Computed values

With RPBE//rev-vdW-DF2, we obtain for the reaction OH* → H* + O* on Si-terminated tetragonal MoSi2(112) precovered with 7.3 O per nm² (supercell area of 1.24 nm²) (remark: the surface itself rearranges; the layer rearranges into a lower form than its reference; the layer has a lower arrangement that the search missed; counts from the reactant's rearranged layer; may include a further rebuilding of the surface) an E_TS − E_IS, with the adsorbed reactant as initial state of 0.47 eV and a reverse activation energy relative to the separately adsorbed products of 1.57 eV.